First-principles data

crystal & symmetry & functional & calculated VBM–CBM gap [eV] \\
\hline
CaPdSi & P4/nmm, tetragonal & hybrid DFT (HSE06) & 0.00 \\
AsBi$_2$Nb$_2$Ta & Imm2, orthorhombic & hybrid DFT (HSE06) & 0.00 \\